According to RPBE, Ge (space group #227) (stretched along [100] with all other stress components relaxed to a constant 8 GPa hydrostatic pressure, stress and strain in excess of their hydrostatic values) (remark: not checked against measurements; in r2SCAN an instability sets in before the peak) has an ideal tensile strength (first peak of the true stress) of 17.2 GPa and an engineering tensile strain at the peak stress of 22.5 %.
At the RPBE level, interstitial C at the Σ3 (111)[1-10] symmetric tilt grain boundary in bcc W (one C atom per 0.17 nm² of boundary, pulled along its normal at 0 K with the lateral lattice held, 30-site bicrystal 4.5 Å across at its narrowest with boundaries 14 Å apart) (remark: not checked against measurements; a rearranged structure's, as it gave way in part first, so it may depend much on the loading steps; usually a few % past an instability) shows an ideal tensile strength (the highest normal stress) of 43.4 GPa.
According to PBEsol, an ordered alloy with antimony at a site fraction x = 1/8 on the nitrogen sublattice of AlN (space group #186) (wurtzite phase, neutral Al8N7Sb cell with P3m1 symmetry, under uniaxial tensile stress in the [0001] direction) (remark: not checked against measurements; earlier instabilities weren't tested) has an ideal tensile strength (first peak of the true stress) of 21.8 GPa, an engineering tensile strain at the peak stress of 10 % and a change in the ideal tensile strength from the pure host's of -47.1 %.
According to PBEsol, Sb substituting for Cu at the Σ5 (310)[001] symmetric tilt grain boundary in fcc Cu (one Sb atom per 0.20 nm² of boundary, pulled along its normal at 0 K with the lateral lattice held, 40-site bicrystal 3.6 Å across at its narrowest with boundaries 12 Å apart) (remark: not checked against measurements; usually a few % past an instability) has an ideal tensile strength (the highest normal stress) of 14.6 GPa.
According to RPBE, Rh (space group #225) (under uniaxial tension along [100], all other stress components relaxed) (remark: the same calculation in r2SCAN missed its lab check; in r2SCAN an instability sets in before the peak) has an ideal tensile strength (first peak of the true stress) of 32.2 GPa.
According to RPBE, Al (space group #225) (under uniaxial tension along [110], all other stress components relaxed) (remark: the same calculation in r2SCAN missed its lab check) has an ideal tensile strength (first peak of the true stress) of 4.50 GPa.
At the RPBE level, interstitial B at the Σ5 (310)[001] symmetric tilt grain boundary in bcc Mo (uniaxial tensile strain along the GB normal at 0 K with fixed transverse dimensions, one boron atom per 0.31 nm² of GB, bicrystal of 52 sites, 5.2 Å wide at its narrowest, 13 Å between GBs) (remark: not checked against measurements; usually a few % past an instability) shows an ideal tensile strength (the highest normal stress) of 28.6 GPa.
According to PBEsol, TaN (space group #187) (WC-type, [0001] tension under a constant hydrostatic tensile stress of 2 GPa, other stress components relaxed, stress and strain relative to the hydrostatic state) (remark: not checked against measurements; in r2SCAN an instability sets in before the peak) has an ideal tensile strength (first peak of the true stress) of 115.4 GPa and an engineering tensile strain at the peak stress of 32.5 %.